Computed values

Task: estimate the r2SCAN result for LiEuPS$_4$ [I4$_1$/acd] (evaluated at temperature T = 300 K).
Answer: κ$_L$ 1.2 W m⁻¹ K⁻¹, lattice thermal conductivity κ$_l$ in the absence of isotopic disorder 1.2 W m⁻¹ K⁻¹, lattice thermal conductivity of a polycrystal with 100 nm grains 0.79 W m⁻¹ K⁻¹, thermal diffusivity due to phonons 0.80 mm²/s, C$_V$ 1.53 MJ/(m³ K) and heat-capacity-weighted relative anharmonic linewidth (% of phonon frequency) 3.4

Q: What does r2SCAN give for SrAgScSe3 [P21/m] (at 300 K)?
A: The κ$_L$ is 1.2 W m⁻¹ K⁻¹, the lattice thermal conductivity κ$_l$ in the absence of isotopic disorder is 1.2 W m⁻¹ K⁻¹, the lattice thermal conductivity of a polycrystal with 100 nm grains is 0.90 W m⁻¹ K⁻¹, the thermal diffusivity due to phonons is 0.72 mm²/s, the C$_V$ is 1.63 MJ/(m³ K) and the heat-capacity-weighted relative anharmonic linewidth (% of phonon frequency) is 4.6.

Q: What does r2SCAN give for orthorhombic perovskite CaRuO$_3$ (evaluated at temperature T = 600 K) (remark: metallic, and in good metals electrons carry most of the heat; the lattice part leaves out scattering by electrons, so may be too high)?
A: The κ$_{lat}$ (a axis) is 4.5 W m⁻¹ K⁻¹, the phonon thermal conductivity along b is 4.3 W m⁻¹ K⁻¹ and the κ$_{lat}$ (c axis) is 4.0 W m⁻¹ K⁻¹.

Q: What does r2SCAN+rVV10 give for ordered W$_{0.75}$Mo$_{0.25}$S$_2$ [P$\bar{6}$m2] (evaluated at temperature T = 300 K)?
A: The κ$_L$ is 120 W m⁻¹ K⁻¹, the lattice thermal conductivity κ$_l$ in the absence of isotopic disorder is 160 W m⁻¹ K⁻¹, the lattice thermal conductivity of a polycrystal with 100 nm grains is 30 W m⁻¹ K⁻¹, the thermal diffusivity due to phonons is 64 mm²/s, the C$_V$ is 1.93 MJ/(m³ K) and the heat-capacity-weighted relative anharmonic linewidth (% of phonon frequency) is 0.15.

Q: What does r2SCAN give for Ti [P6/mmm] (evaluated at temperature T = 600 K) (remark: metallic, and in good metals electrons carry most of the heat; by r2SCAN, their part is 13 W/(m K) at 300 K; the lattice part leaves out scattering by electrons, so may be too high)?
A: The κ$_L$ is 8.9 W m⁻¹ K⁻¹, the lattice thermal conductivity κ$_l$ in the absence of isotopic disorder is 9.3 W m⁻¹ K⁻¹, the lattice thermal conductivity of a polycrystal with 100 nm grains is 7.4 W m⁻¹ K⁻¹, the thermal diffusivity due to phonons is 3.7 mm²/s, the C$_V$ is 2.39 MJ/(m³ K) and the heat-capacity-weighted relative anharmonic linewidth (% of phonon frequency) is 2.3.

Q: What does r2SCAN give for ZnInON [Pca2$_1$] (evaluated at temperature T = 300 K)?
A: The κ$_{lat}$ (a axis) is 25 W m⁻¹ K⁻¹, the phonon thermal conductivity along b is 23 W m⁻¹ K⁻¹ and the κ$_{lat}$ (c axis) is 27 W m⁻¹ K⁻¹.

Q: What does r2SCAN give for AlIrF6 [R-3] (at 600 K)?
A: The κ$_{lat}$ (a axis) is 7.6 W m⁻¹ K⁻¹, the phonon thermal conductivity along b is 7.6 W m⁻¹ K⁻¹ and the κ$_{lat}$ (c axis) is 10 W m⁻¹ K⁻¹.

Task: estimate the r2SCAN result for cubic FeGe (evaluated at temperature T = 300 K).
Answer: κ$_L$ 5.4 W m⁻¹ K⁻¹, lattice thermal conductivity κ$_l$ in the absence of isotopic disorder 5.5 W m⁻¹ K⁻¹, lattice thermal conductivity of a polycrystal with 100 nm grains 3.9 W m⁻¹ K⁻¹, thermal diffusivity due to phonons 1.8 mm²/s, C$_V$ 2.94 MJ/(m³ K) and heat-capacity-weighted relative anharmonic linewidth (% of phonon frequency) 1.2

Task: estimate the r2SCAN+U result for BaCr(AsO4)2 [C2/m] (at 300 K).
Answer: κ$_{lat}$ (a axis) 2.3 W m⁻¹ K⁻¹, phonon thermal conductivity along b 3.7 W m⁻¹ K⁻¹ and κ$_{lat}$ (c axis) 1.7 W m⁻¹ K⁻¹

Task: estimate the r2SCAN result for ErScS3 [Pnma] (at 600 K).
Answer: κ$_L$ 1.1 W m⁻¹ K⁻¹, lattice thermal conductivity κ$_l$ in the absence of isotopic disorder 1.1 W m⁻¹ K⁻¹, lattice thermal conductivity of a polycrystal with 100 nm grains 1.0 W m⁻¹ K⁻¹, thermal diffusivity due to phonons 0.57 mm²/s, C$_V$ 1.93 MJ/(m³ K) and heat-capacity-weighted relative anharmonic linewidth (% of phonon frequency) 6.3

Q: What does r2SCAN give for Cu$_3$CrSe$_4$ [P$\bar{4}$3m] (evaluated at temperature T = 300 K) (remark: metallic, and in good metals electrons carry most of the heat; the lattice part leaves out scattering by electrons, so may be too high)?
A: The κ$_L$ is 5.0 W m⁻¹ K⁻¹, the lattice thermal conductivity κ$_l$ in the absence of isotopic disorder is 5.1 W m⁻¹ K⁻¹, the lattice thermal conductivity of a polycrystal with 100 nm grains is 2.5 W m⁻¹ K⁻¹, the thermal diffusivity due to phonons is 2.8 mm²/s, the C$_V$ is 1.78 MJ/(m³ K) and the heat-capacity-weighted relative anharmonic linewidth (% of phonon frequency) is 2.1.

Q: What does r2SCAN+U give for NiCoGaO4 [P4122] (at 600 K)?
A: The κ$_L$ is 20 W m⁻¹ K⁻¹, the lattice thermal conductivity κ$_l$ in the absence of isotopic disorder is 20 W m⁻¹ K⁻¹, the lattice thermal conductivity of a polycrystal with 100 nm grains is 9.8 W m⁻¹ K⁻¹, the thermal diffusivity due to phonons is 5.1 mm²/s, the C$_V$ is 3.91 MJ/(m³ K) and the heat-capacity-weighted relative anharmonic linewidth (% of phonon frequency) is 1.2.

Task: estimate the r2SCAN result for LuBiO4 [C2/c] (at 600 K).
Answer: κ$_{lat}$ (a axis) 2.5 W m⁻¹ K⁻¹, phonon thermal conductivity along b 1.7 W m⁻¹ K⁻¹ and κ$_{lat}$ (c axis) 2.3 W m⁻¹ K⁻¹

Task: estimate the r2SCAN result for ordered Mg$_{0.5}$Cd$_{0.5}$S [R$\bar{3}$m] (evaluated at temperature T = 300 K).
Answer: κ$_L$ 2.8 W m⁻¹ K⁻¹, lattice thermal conductivity κ$_l$ in the absence of isotopic disorder 2.8 W m⁻¹ K⁻¹, lattice thermal conductivity of a polycrystal with 100 nm grains 2.2 W m⁻¹ K⁻¹, thermal diffusivity due to phonons 1.4 mm²/s, C$_V$ 2.03 MJ/(m³ K) and heat-capacity-weighted relative anharmonic linewidth (% of phonon frequency) 4.8

Q: What does r2SCAN give for CaAu$_2$(SO$_4$)$_4$ [C2/m] (evaluated at temperature T = 600 K)?
A: The κ$_{lat}$ (a axis) is 0.76 W m⁻¹ K⁻¹, the phonon thermal conductivity along b is 2.4 W m⁻¹ K⁻¹ and the κ$_{lat}$ (c axis) is 0.86 W m⁻¹ K⁻¹.

Task: estimate the r2SCAN+U result for PdCr$_2$O$_6$ [Pnnm] (evaluated at temperature T = 600 K).
Answer: κ$_{lat}$ (a axis) 8.1 W m⁻¹ K⁻¹, phonon thermal conductivity along b 16 W m⁻¹ K⁻¹ and κ$_{lat}$ (c axis) 14 W m⁻¹ K⁻¹